First-principles data

α-cristobalite SiO2(101) with 4.9 single silanols per nm², adsorbed product of the step O-SbCl2* + Sb(SiMe3)3 → O-SbCl(Sb(SiMe3)2)* + SiMe3Cl (earlier: SbCl3 binds at O-H and loses Cl as HCl), coverage 0.61 per nm²
functional: r²SCAN on r²SCAN+rVV10 geometries
remark: the product may have lower forms
adsorption-induced vacuum level shift ΔE_vac (relative to the surface without adsorbate): -0.59 eV

Si0.5Ge0.5(100)-(2×1), with one Cl on each dimer atom, reacted AlMe3 (split into C2H6AlCl (with Cl from the slab, on Cl) and CH3 (on Si)), coverage 0.82 per nm²
functional: r²SCAN on r²SCAN+rVV10 geometries
remark: one random arrangement of the alloy; other products may be lower
adsorption-induced vacuum level shift ΔE_vac (relative to the surface without adsorbate): -0.27 eV

bare monoclinic HfO2(001), intact adsorbed BF3, coverage 0.95 per nm²
functional: r²SCAN on r²SCAN+rVV10 geometries
remark: the surface is metastable, as it has a lower form; partly dissociated, with a bond stretched by over 18%; at best metastable, as a reacted form is lower; a bond of the surface opens
adsorption-induced vacuum level shift ΔE_vac (relative to the surface without adsorbate): 0.63 eV